Simulation summary

compound & case & functional & length of lattice vector a [Å] & crystal density [g/cm3] & average nearest-neighbor distance [Å] & experimental value \\
\hline
cadmium chromium sulfide thiospinel & spin-paired calculation & DFT-r2SCAN & 10.05 & 4.512 & 2.378 & CdCr2S4 (spinel, Fd-3m): a = 10.19 Å, density 4.23 g/cm³ \\